Simulation summary

With DFT-LDA, we obtain for a neutral W vacancy in WNbTa₂S₈ (P3m1) (48-atom cell) (remark: doubtful: the cells may differ in a second way, such as a distortion that only some of them made, so their differences needn't come from the stated change) a mean density of states in a window of roughly ±0.4 eV centred on EF of 0.651 states/eV per atom. Calculations on a neutral Ru antisite on the Hf site in Ru₆Hf₂C (Fm3̄m) (36-atom cell) with GGA-PBEsol yield a mean density of states in a window of roughly ±0.4 eV centred on EF of 0.878 states/eV per atom.